Simulation summary

crystal & system & functional & remark & result \\
\hline
Ge(111) with a monolayer of H (one on each outermost Ge atom) & etch step (*Ge)GeBr3 + H2O(g) → *GeH + GeBr3(OH)(g) (H2O breaking the last Ge-Ge back bond), cell area 1.25 nm² & RPBE//r2SCAN+rVV10 & r2SCAN+rVV10 missed its lab check on barriers; a barrierless path may exist; a lower path may exist & activation barrier (from the adsorbed state) 1.85 eV; transition-state energy (relative to the separated reactants) 1.89 eV; reverse barrier (from the adsorbed products) 1.52 eV; overall barrier (largest rise from any state to a later one, desorption included) 1.89 eV \\
α-cristobalite SiO₂(101) terminated by 4.9 non-geminal single silanol groups per nm² & reaction O-H* + SiMe3(NMe2) + NH3 → O-SiMe3* + HNMe2 + NH3 (first ligand exchange), 1.63 nm² supercell & rev-vdW-DF2//r2SCAN+rVV10 & r2SCAN+rVV10 missed its lab check on barriers; the saddle covers only part of the step & activation barrier (largest rise from a minimum to a saddle) 0.95 eV; transition-state energy (relative to the separated reactants) -0.60 eV; reverse barrier (largest rise from a minimum to a saddle) 1.49 eV \\